Q: What does RPBE//rev-vdW-DF2 give for Mo(321) bearing a layer of Mo adatoms (1.11 nm² cell) (remark: not checked against measurements; lies above a mixture of thinner and denser layers in rev-vdW-DF2)?
A: The ΔE$_{f}$ per adsorbate at 3.6 nm^-2 vs. Mo(s), mean is 0.10 eV, the ΔE$_{f}$ per adsorbate at 7.2 nm^-2 vs. Mo(s), mean is 0.03 eV, the ΔE$_{f}$ per adsorbate at 9.0 nm^-2 vs. Mo(s), mean is 0.04 eV and the ΔE$_{f}$ per adsorbate at 12.6 nm^-2 vs. Mo(s), mean is 0.02 eV.